First-principles data

## Sr9Ni7O21 (R-3c)
r²SCAN+U results
electron mass (in the ab plane): 18 m_e
electron mass (along c): 9.3 m_e

## Rb3CdNi2F9 (P-3m1)
r²SCAN+U results
electron mass (in the ab plane): 2.6 m_e
electron mass (along c): 3.5 m_e

## Cs2TlTiCl6 (P-1)
r²SCAN+U+rVV10 results
electron mass (at 3° from a): 2.7 m_e
electron mass (along [1−1−1]): 7.2 m_e
electron mass (at 2° from [01−1]): 24 m_e

## Cs3Pm2TbSe6 (C2/m)
r²SCAN+rVV10 results
electron mass (along a): 0.44 m_e
electron mass (along b): 0.44 m_e
electron mass (normal to the ab plane): 0.59 m_e

## Cs3InSe3 (C2/m)
r²SCAN+rVV10 results
electron mass (at 16° from [101]): 0.27 m_e
electron mass (along b): 0.30 m_e
electron mass (at 9° from [10−1]): 0.44 m_e

## Sr2PdUO6 (C2/m)
r²SCAN results
electron mass (along b): 1.6 m_e
electron mass (along c): 1.7 m_e

## Sr2GaWO6 (P21/c)
r²SCAN+U results
electron mass (along b): 1.1 m_e
electron mass (along a): 1.3 m_e

## CuCdPdO4 (Imma)
r²SCAN results
electron mass (along c): 0.36 m_e
electron mass (along a): 0.42 m_e
electron mass (along b): 0.71 m_e

## Na(N2H4)2(BH4) (Cc)
r²SCAN results
electron mass (at 21° from [101]): 1.1 m_e
electron mass (at 4° from [10−1]): 1.3 m_e
electron mass (along b): 1.4 m_e

## SrMn2(PO4)2 (R-3)
r²SCAN+U results
electron mass (in the ab plane): 0.47 m_e
electron mass (along c): 0.50 m_e

## I2Cl (C2)
r²SCAN+rVV10 results
electron mass (at 2° from c): 0.67 m_e
electron mass (along b): 0.93 m_e
electron mass (at 2° from the normal to the bc plane): 6.4 m_e

## La3BiS6 (R-3)
r²SCAN+rVV10 results
electron mass (in the ab plane): 2.8 m_e
electron mass (along c): 1.6 m_e

## Ca4MgTe5 (R-3m)
r²SCAN+rVV10 results
electron mass (in the ab plane): 0.39 m_e
electron mass (along c): 0.46 m_e

## SrCaPb2Br8 (P2/m)
r²SCAN+rVV10 results
electron mass (along b): 0.30 m_e
electron mass (at 9° from c): 0.85 m_e
electron mass (at 9° from the normal to the bc plane): 7.3 m_e

## C9H9ClCuN5 (P-1)
r²SCAN+rVV10 results
electron mass (at 14° from [1−10]): 1.8 m_e
electron mass (at 16° from [110]): 3.1 m_e
electron mass (at 7° from the normal to the ab plane): 9.5 m_e

## LaCeGeI2 (P3m1)
r²SCAN+rVV10 results
electron mass (in the ab plane): 0.34 m_e
electron mass (along c): 1.3 m_e

## NpOBr (R-3m)
r²SCAN+rVV10 results
electron mass (in the ab plane): 1.0 m_e

## Ba3La2MoO9 (P-3m1)
r²SCAN results
electron mass (in the ab plane): 1.2 m_e
electron mass (along c): 2.1 m_e

## CrUS4 (P2/m)
r²SCAN+rVV10 results
electron mass (along b): 3.0 m_e
electron mass (at 5° from the normal to the bc plane): 9.5 m_e
electron mass (at 5° from c): 32 m_e

## Eu7H12Cl2 (P-6)
r²SCAN results
electron mass (in the ab plane): 5.4 m_e
electron mass (along c): 0.76 m_e

## Ge4Se3S (Pmn21)
r²SCAN results
electron mass (along c): 0.32 m_e
electron mass (along a): 0.45 m_e
electron mass (along b): 0.81 m_e

## BaCo3O6 (C2/m)
r²SCAN+U results
electron mass (at 2° from the normal to the ab plane): 23 m_e
electron mass (at 2° from a): 39 m_e

## RbCrP2Se5S2 (C2)
r²SCAN+rVV10 results
electron mass (along b): 2.4 m_e
electron mass (at 13° from the normal to the bc plane): 23 m_e
electron mass (at 13° from c): 33 m_e

## RbC2N7O6 (P-1)
r²SCAN results
electron mass (along a): 9.2 m_e
electron mass (along b): 14 m_e